Calculated properties

LaPtAs (P-6m2) by vdW-DF2 -> density of states within about 0.2 eV of the Fermi energy 0.343 states/eV per atom, mean carrier speed at the Fermi energy 3.074 10⁵ m/s, modulus of rigidity (Hill average) 24.54 GPa, VRH-averaged elastic modulus E 66.92 GPa, elastic stiffness c11 133.8 GPa, elastic stiffness c12 100.3 GPa
face-centered cubic Ru by HSE12s -> density of states within about 0.2 eV of the Fermi energy 0.798 states/eV per atom, mean carrier speed at the Fermi energy 9.265 10⁵ m/s
V3WN4 (Pmm2, orthorhombic) by optB88-vdW -> density of states within about 0.2 eV of the Fermi energy 0.335 states/eV per atom
CsCl-type PdLi (Pm-3m, cubic), +2% biaxial strain in the (111) plane by DFT-LDA -> density of states within about 0.2 eV of the Fermi energy 0.349 states/eV per atom, mean carrier speed at the Fermi energy 7.724 10⁵ m/s, strain energy 5.086 meV atom⁻¹, average in-plane stress (tensile positive) 3.531 GPa
Zn2AuTi (F-43m, cubic), on the lattice of TiPdZn2 by DFT-LDA -> density of states within about 0.2 eV of the Fermi energy 0.461 states/eV per atom, mean carrier speed at the Fermi energy 4.210 10⁵ m/s
ZnRuBa2N (P4/mmm, tetragonal) by GGA-PBEsol -> density of states within about 0.2 eV of the Fermi energy 0.532 states/eV per atom, modulus of rigidity (Hill average) 29.64 GPa, VRH-averaged elastic modulus E 76.83 GPa, elastic stiffness c11 104.9 GPa, elastic stiffness c12 13.79 GPa, elastic stiffness c13 26.17 GPa
Pd2LaSi (R-3m, rhombohedral), on the lattice of LaPd2Ga by r²SCAN -> density of states within about 0.2 eV of the Fermi energy 0.550 states/eV per atom, mean carrier speed at the Fermi energy 5.405 10⁵ m/s
Pd2YGe2 (I4/mmm, tetragonal), -0.5% uniaxial strain along [100] by r²SCAN -> density of states within about 0.2 eV of the Fermi energy 0.483 states/eV per atom, strain energy 0.217 meV atom⁻¹, axial stress under uniaxial loading (tensile positive) -0.531 GPa